First-principles data

1. orthorhombic Ru$_3$Co$_2$NiCu$_2$ [C222]: DFT (PBEsol) cell length a 5.082 angstrom, lattice constant b 7.282 angstrom, unit-cell edge length c 5.083 angstrom, theoretical density 10.71 g cm⁻³, mean nearest-neighbour (NN) spacing 2.521 angstrom
2. rhombohedral NiCu$_3$TlAs$_{10}$ [R3m]: DFT (PBE) cell length a 7.884 angstrom, unit-cell edge length c 19.11 angstrom
3. NiSiN2 [P3m1]: DFT (PBEsol) cell length a 2.898 angstrom, unit-cell edge length c 5.351 angstrom, theoretical density 4.899 g cm⁻³, mean nearest-neighbour (NN) spacing 1.778 angstrom, minimum first-shell coordination distance d$_{min}$ of Si 1.733 angstrom, maximum first-shell bond length around silicon 1.783 angstrom
4. trigonal Hf$_2$NbN$_3$ [P$\bar{3}$m1]: DFT (PBEsol) cell length a 3.155 angstrom, unit-cell edge length c 7.691 angstrom, theoretical density 12.32 g cm⁻³, mean nearest-neighbour (NN) spacing 2.213 angstrom, minimum first-shell coordination distance d$_{min}$ of Nb 2.230 angstrom, maximum first-shell bond length around niobium 2.230 angstrom
5. orthorhombic SiSn [Fmmm], biaxially strained by -1.2% in the (010) plane: DFT (PBEsol) cell length a 4.082 angstrom, lattice constant b 10.05 angstrom, unit-cell edge length c 10.86 angstrom, theoretical density 4.375 g cm⁻³, mean nearest-neighbour (NN) spacing 2.501 angstrom, minimum first-shell coordination distance d$_{min}$ of Sn 2.606 angstrom
6. Ta2NbC3 [P-3m1]: DFT (PBE) cell length a 3.168 angstrom, unit-cell edge length c 7.755 angstrom, theoretical density 12.10 g cm⁻³, mean nearest-neighbour (NN) spacing 2.232 angstrom
7. Pb2HfTiO6 [P4/mmm]: DFT (PBE) cell length a 5.733 angstrom, unit-cell edge length c 4.093 angstrom, theoretical density 9.094 g cm⁻³, mean nearest-neighbour (NN) spacing 2.171 angstrom
8. orthorhombic SrAl$_2$HfO$_6$ [Imm2], biaxially strained by -1.6% in the (001) plane: DFT (PBE) cell length a 5.291 angstrom, lattice constant b 7.389 angstrom, unit-cell edge length c 5.297 angstrom, theoretical density 6.673 g cm⁻³, mean nearest-neighbour (NN) spacing 1.958 angstrom, minimum first-shell coordination distance d$_{min}$ of Sr 2.313 angstrom
9. monoclinic Mg$_4$CuGaO$_6$ [P2/m]: DFT (PBEsol) cell length a 5.212 angstrom, lattice constant b 3.033 angstrom, unit-cell edge length c 7.306 angstrom, theoretical density 4.710 g cm⁻³, mean nearest-neighbour (NN) spacing 2.002 angstrom, lattice angle β of the conventional cell 94.76 °
10. trigonal W$_3$MoSe$_5$Te$_3$ [P3m1], biaxially strained by -1.5% in the (0001) plane: rev-vdW-DF2 cell length a 3.342 angstrom, unit-cell edge length c 27.17 angstrom, theoretical density 9.004 g cm⁻³, mean nearest-neighbour (NN) spacing 2.605 angstrom, minimum first-shell coordination distance d$_{min}$ of Te 2.716 angstrom, maximum first-shell bond length around tellurium 2.725 angstrom
11. rhombohedral In$_6$WO$_{12}$ [R$\bar{3}$], biaxially strained by +1.5% in the (0001) plane: DFT (PBEsol) cell length a 9.643 angstrom, unit-cell edge length c 8.823 angstrom, theoretical density 7.465 g cm⁻³, mean nearest-neighbour (NN) spacing 2.035 angstrom, minimum first-shell coordination distance d$_{min}$ of W 1.935 angstrom, maximum first-shell bond length around tungsten 1.935 angstrom [measured: unstrained In6WO12 (rhombohedral, R-3): a = 9.48, c = 8.941 Å (powder, X-ray diffraction)]
12. monoclinic ScInN$_2$ [C2/m]: DFT (PBE) cell length a 10.82 angstrom, lattice constant b 3.270 angstrom, unit-cell edge length c 5.640 angstrom, theoretical density 6.332 g cm⁻³, mean nearest-neighbour (NN) spacing 2.280 angstrom